## Ni2Si (space group Pnma), Al impurity, chemical-potential range limited by precipitation of the pure elements or by vacancies forming spontaneously, without other compounds as competing phases
optB86b-vdW on r2SCAN geometries results
remark: the same calculation in r2SCAN missed its lab check
activation energy for Ni-vacancy-mediated diffusion at equilibrium under Ni-rich conditions, referenced to the most stable site: 4.81 eV
Q (V_Ni mechanism, equilibrium, Si-rich, from the most stable site): 1.59 eV